TaBiBa2O6 in I4/m (+1.2% uniaxial strain along [001]) was studied in PET-OMAD-S (machine-learned potential), where its strain energy equals 1.454 meV per atom and its σ_uniaxial (tensile > 0) equals 2.462 GPa.